Within HSE06 on r2SCAN geometries, an O atom (bonded to 3 In and 1 Ga; 3.37 Å from the defect) at an O vacancy (charge 0; the missing O was bonded to 3 In and 1 Ga; nearest metals In at 1.5 Å, Ga at 1.8 Å, In at 2.6 Å, In at 2.7 Å and Ga at 3.2 Å) in amorphous InGaZnO4 of low density (5.53 g/cm³) (remark: such values missed their lab check; a learned potential made the glass; includes a lasting rearrangement of the glass) is found to have a ¹⁷O NMR quadrupolar coupling parameter C_Q of -2.35 MHz.

Within ωB97M-V with measured sublimation enthalpies, the reaction Ir(acac)3(g) + 9/2 N2H4(g) → Ir(s) + 9 HCN(g) + 6 CO(g) + 15 H2(g) (acac: acetylacetonate) (remark: this method missed its lab check) is found to have a reaction enthalpy at 298 K of 13.67 eV.

The reaction [C2H5O]* + Hf(NEtMe)4 → NEtMe* + [C2H5O]Hf(NEtMe)3 (Hf(NEtMe)4 = tetrakis(ethylmethylamido)hafnium) at a full inhibitor layer of ethanol (bound by EtOH → C2H5O* + ½ H2; 4.7 per nm²) on Cu(111) (clean surface) (supercell area 1.48 nm², p$_{gas}$ = 10 Pa) was studied in transition-state theory on optB88-vdW//r2SCAN+rVV10 (remark: not checked against measurements; a surface atom is drawn up, over an unknown barrier; from a constrained structure, not a true saddle; with estimated vibrations), where its log k$_b$ (base 10, backward reaction, s⁻¹) at 250 °C equals 10.7.

N$_2$H$_4$* → NH$_2$NH* + H* on Mo(110) precovered with 6.2 Br/nm² (simulation cell of 1.12 nm² in the surface plane) was studied in RPBE//rev-vdW-DF2 (remark: any barrier to entering the layer is left out), where its saddle-point energy with respect to the gaseous reactant equals 0.31 eV.

HfCl4 adsorbed on amorphous SiO$_2$ dried to 1.4 free OH per nm², with strained Si atoms exposed (lateral cell area: 1.45 nm²) was studied in optB88-vdW//r2SCAN+rVV10 (remark: not checked against measurements; one patch of a glass that a learned potential made; the slab has a lower form), where its molecular adsorption energy (negative if bound) equals -1.25 eV.

Within RPBE-D3//r2SCAN+rVV10, hexafluoroacetylacetone (enol) adsorbed on bare rutile TiO2(110) (coverage 0.87 per nm², reacted: split into C5HO2F6 (on Ti) and H (on O), 1 O-H bond opened) (remark: not checked against measurements; depends on the slab's thickness; other products may be lower) is found to have an E$_{ads}$ for reactive adsorption from the gas phase (negative if exothermic) of -1.52 eV.

Within r2SCAN+rVV10, monoclinic P21/c HfO$_2$ (in-plane lattice fixed to the polar phase's (101) plane at -3% biaxial strain, most stable orientation of this phase) (remark: not checked against measurements; the monoclinic phase is strongly distorted) is found to have a smallest of the three pseudocubic lattice parameters of 4.868 Å, an intermediate axis length of the pseudocubic unit cell of 5.194 Å and a longest pseudocubic lattice parameter of 5.463 Å.

Within optB86b-vdW, the AbA/CaC/AcA polytype of 3-layer WS$_2$ (stacking sequence read from the bottom up, capital letters denote anions) (remark: not checked against measurements) is found to have an interlayer spacing between layers 1 and 2 from the bottom (nearest atomic planes) of 3.069 Å and an interlayer spacing between layers 2 and 3 from the bottom (nearest atomic planes) of 3.077 Å.

Within ωB97M(2)//PBE0-D3(BJ), the gas-phase reaction SnMe(NH2)3 → SnMe(NH2)2 + NH2 (remark: not checked against measurements) is found to have a bond dissociation enthalpy, ΔH_298 of 319.3 kJ mol⁻¹.

the reaction [NbOF$_4$(H$_2$O)]⁻(aq) ⇌ [NbOF$_4$(OH)]²⁻(aq) + H⁺(aq) was studied in PBE0-D3(BJ)/SMD//B3LYP-D4 with 12 explicit outer waters (remark: the same calculation in ωB97M-V/SMD missed its lab check; the method's mean absolute error on like measurements is 2.2 log units), where its dissociation constant (pKa, 25 °C) equals 5.9.

V_N near the SiO$_2$/Si$_3$N$_4$ interface (1.8 Å into the amorphous Si$_3$N$_4$ from interface 1, site bonded to 3 Si, E$_F$ at the VBM of amorphous Si$_3$N$_4$, vs. N$_2$ molecules) was studied in HISS (remark: one site in one model; not checked against measurements), where its formation energy of the defect with charge q = -1 equals 7.77 eV.

Within B2GP-PLYP-D3(BJ)//ωB97X-D3(BJ), the gas-phase dissociative electron attachment e⁻ + Ru(C6H6)2 → Ru(C6H6)⁻ + C6H6 (remark: not checked against measurements) is found to have a thermochemical threshold at 0 K of 1.92 eV.